Simulation summary

| Compound | System | Method | Remark | Result |
|---|---|---|---|---|
| *HCOOH + *O → *HCOO + *OH on W(110) | - | RPBE//rev-vdW-DF2 | not checked against measurements | reaction energy (each species adsorbed separately) 0.29 eV |
| CH2CH* → C2H2* + H* on Mo(321) | - | optB88-vdW//rev-vdW-DF2 | not checked against measurements | reaction energy (each species adsorbed separately) -0.97 eV |
| fluorinated β-Ga2O3(010) with 11.6 F/nm² | ligand transfer F* + Al(CH3)3 → CH3* + AlF(CH3)2, which hands CH3 to a top Ga atom (originally bonded to 3 F and 2 O), cell area 1.37 nm² | HSE06-D3(BJ)//r2SCAN+rVV10 | not checked against measurements; the surface is metastable, as it has a lower form | reaction energy (from the separated reactants to the separated products) -1.35 eV; reaction energy (from the separated reactants to the adsorbed products, before desorption) -2.89 eV; desorption energy of the gaseous product 1.54 eV |
| NBN* → BN* + N* on Ir(211) | - | optB88-vdW//rev-vdW-DF2 | not checked against measurements | reaction energy (each species adsorbed separately) -1.03 eV |